Calculated properties

[mTASK] SnAl₂Se (No. 122) (remark: doubtful): hole mass (harmonic mean over directions) = 0.644 m_e
[B1WC] Lu₂SrSe₄ (No. 227): theoretical smallest direct gap = 3.313 eV